crystal; space group; case; theory; remark; ⁶⁹Ga isotropic hyperfine coupling [MHz]; ⁶⁹Ga anisotropic hyperfine parameter b (A∥ = a + 2b) [MHz]
wurtzite GaN; P63mc, No. 186; Cd-P pair (CdGa–PN), charge 0, spin 1/2, about Cs symmetry, nucleus: Ga with 4 N at 1.93 to 1.95 Å, 4.91 Å from the atom with the most spin, mean of 2 alike; DD-PBE0 on HSE06 geometries; the isotropic part lacks core polarization; 9.21; 2.23